First-principles data

crystal  symmetry  case  theory  remark  result
MoS2, 6 layers, stacked AbA BcB CaC BcB AbA BcB  -  anion positions in capital letters, lowest atomic plane first  rev-vdW-DF2  not checked against measurements  avg. ESP at layer 2 atoms minus avg. ESP at layer 1 atoms (bottom-up numbering) -53.1 mV; avg. ESP at layer 3 atoms minus avg. ESP at layer 2 atoms (bottom-up numbering) -61.6 mV; avg. ESP at layer 4 atoms minus avg. ESP at layer 3 atoms (bottom-up numbering) 61.7 mV; avg. ESP at layer 5 atoms minus avg. ESP at layer 4 atoms (bottom-up numbering) 62.2 mV; avg. ESP at layer 6 atoms minus avg. ESP at layer 5 atoms (bottom-up numbering) -70.5 mV
GaAs(110) surface terminated by one OH per top-layer Ga and one H per top-layer As  -  reaction O-H* + Ti(NMe2)4 → O-Ti(NMe2)3* + HNMe2 (first ligand exchange), in-plane supercell area 1.35 nm²  HSE06-D3(BJ)//r2SCAN+rVV10  r2SCAN+rVV10 missed its lab check on barriers; the path ends above the lowest product, and the step's own rise may be far lower  ΔE‡_overall, largest rise from any state to a subsequent one, desorption step included 0.28 eV
bare Si(111), with adatoms and rest atoms (2×2)  -  surface Si atom (bonded to 3 Si, and to Cl of the adsorbate; 1.2 Å below the adsorbate-free surface's top heavy atom) beside reacted MoO2Cl2 (split into ClMoO2 (on Si) and Cl (on Si)), coverage 0.65 per nm²  r2SCAN+rVV10  the real surface's full reconstruction is left out; other products may be lower  min. Si-Si bond distance 2.32 Å; longest Si–Si bond length 2.35 Å; substrate–adsorbate bond distance d(Si–Cl) 2.09 Å
gaseous GaH2(hmds)  -  name: (bis(trimethylsilyl)amido)dihydridogallium  PBE0-D3(BJ)//ωB97X-D3(BJ)  -  vertical ionisation energy (VIE) 8.49 eV
gallium substituting for silicon near the interface of amorphous SiO2 on amorphous InGaZnO4  -  d = 5.7 Å from interface 1 into a-SiO2, local coordination 4 × O  HSE06  one site in one model  net spin moment, q = 0 1 μB; nearest-neighbour distance of the Ga atom (Ga–O), q = 0 1.749 Å; atomic charge of Ga in the intrinsic atomic orbital basis, charge state 0 1.24 e; max. Hirshfeld spin per atom (O, q = 0) 0.64 μB
(101)-oriented α-cristobalite SiO2 with surface concentrations of 2.4 × 10¹⁴ OSi(CH3)3/cm² and 2.4 × 10¹⁴ OH/cm²  -  N atom (in a molecule with no bond to the surface; bonded to 2 C and Sn; accepting an H bond from O) of intact adsorbed Sn(NMe2)4, 0.61 nm⁻² coverage  HSE06 ΔSCF on r2SCAN+rVV10 geometries  not checked against measurements; one of several forms of this termination; at best metastable, as a reacted form is lower  N 1s core-electron binding energy shift (ΔCEBE) relative to N attached to 2 C and one Sn in gaseous Sn(N(CH3)2)4 -0.06 eV
W vacancy on the Si/W-terminated (110) surface of C11b WSi2  -  ideal, unreconstructed surface  PBEsol  the same calculation in r2SCAN missed its lab check on pure metals' adatoms; may not be converged with the cell's size; this ideal face wouldn't be stable in equilibrium  diffusion barrier Em perpendicular to [-110] 2.53 eV
Ni-Al compound Ni3Al  #221  aluminum atoms randomly occupying nickel lattice sites, defect site fraction 2.9/100 overall, 4% on Ni sites, spin-polarized with FM initial guess  LDA on PBEsol geometries  any ferromagnetism of this host is weak, and may not be real  average magnitude of the atomic magnetic moments 0.03 μB; maximum magnitude of the on-site magnetic moment 0.11 μB